Calculated properties

ScMoO2 (R-3m), (11-20) surface, 10.6 Å film | PBEsol | work function 2.3 eV
Sc$_2$Ni$_6$Si, slab cut parallel to the (100) plane, about 8 Å thick (on the ordered crystal's own axes) | HSEsol | work function 3.9 eV
(10-10)-oriented MgCuP surface (P-62m, hexagonal), 10.9 Å film | BEEF-vdW (remark: doubtful) | work function 3.3 eV
(001)-oriented SrNiGe$_2$ surface (Cmcm, orthorhombic), 6.3 Å film | LDA | work function 3.5 eV
(100)-oriented Pd$_2$In surface (Pnma, orthorhombic), 8.4 Å film | WC | work function 4.3 eV
(100)-oriented LuZnSn$_2$ surface (P4/nmm, tetragonal), 8.5 Å film | PBEsol | work function 4.0 eV
AgCu2Al4 (I4mm), (100) surface, 4.1 Å film | WC (remark: doubtful: the cell's symmetry or starting geometry may have kept it from a lower structure) | work function 4.1 eV
(100)-oriented Pd$_8$Al$_2$Sb surface (C2/m, monoclinic), 6.6 Å film | r2SCAN | work function 4.6 eV
Cr$_8$Ru$_5$, slab cut parallel to the (10-11) plane, about 8 Å thick, with Mo for the outermost Cr | r2SCAN | work function 4.3 eV
Sr$_3$CaZn$_2$, slab cut parallel to the (110) plane, about 8 Å thick, with Ba for the outermost Ca | PBEsol | work function 2.7 eV
Hf3Pd2NiGaAl2 (Amm2), (010) surface, 18.2 Å film | r2SCAN | work function 4.1 eV
Y2ScZr3N6 (C2/m), (010) surface, 9.8 Å film | HISS+SOC | work function 2.7 eV
(100)-oriented Ba$_2$SnBi$_2$ surface (P4/mbm, tetragonal), 21.0 Å film | HSE06 | work function 3.0 eV
(010)-oriented Ga surface (Cmcm, orthorhombic), 8.0 Å film | HSE06 (remark: doubtful) | work function 4.4 eV [experimental value: Ga (Cmce): work function 4.32 eV (polycrystal, photoelectric effect)]
(101)-oriented Nb$_4$MoGe$_3$ surface (I4/mcm, tetragonal), 11.3 Å film | HSE06 | work function 4.0 eV
YCuBi2 (1 0 0) (#129), t_film = 6.7 Å | PBEsol | work function 4.1 eV
CeCoGeH, slab cut parallel to the (100) plane, about 10 Å thick | r2SCAN | work function 3.3 eV
Hf3Co2Au3 (P-62m), (10-10) surface, 18.0 Å film | vdW-DF-C09 | work function 3.7 eV
Ta5Ru (Cmmm), (010) surface, 6.8 Å film | LDA | work function 4.7 eV
(001)-oriented La$_2$GaTe surface (Cmcm, orthorhombic), 8.7 Å film | PBEsol | work function 3.0 eV
Hf2NiP (P21/m), (010) surface, 3.6 Å film | HSE06 | work function 3.6 eV
Hf$_2$VS$_6$ (R-3, rhombohedral), two-dimensional crystal, 2 layers | r2SCAN+D3(BJ) | work function 6.3 eV
(110)-oriented Ta$_2$AuAl surface (P4/mmm, tetragonal), 8.1 Å film | WC | work function 4.1 eV
(110)-oriented TaW$_4$Ir$_5$ surface (P4/mmm, tetragonal), 3.9 Å film | v2-sregTM | work function 4.6 eV